Computed values

Ti3Pd12Zn [No. 123] by r²SCAN -> formation energy -0.6 eV per atom
RhIrZnGe [F-43m] by r²SCAN (remark: metallic, and in good metals electrons carry most of the heat) -> bulk over shear modulus 3.91, longitudinal sound speed 4.78 km/s, transverse sound speed 2.09 km/s, mean sound speed 2.36 km/s, Debye temperature 294 K, minimum lattice thermal conductivity 0.87 W/(m K)